DFT results

With ωB97M-V with measured sublimation enthalpies, we obtain for the reaction MoO2(acac)2(g) + 1/3 (CH3)2NNH2(g) → Mo(s) + 1/3 CH3NCH2(g) + 11/3 CH3CHO(g) + 1/3 HCN(g) + 7/3 CO(g) (acac: acetylacetonate) (remark: this method missed its lab check) a ΔHr at 298 K of 3.61 eV.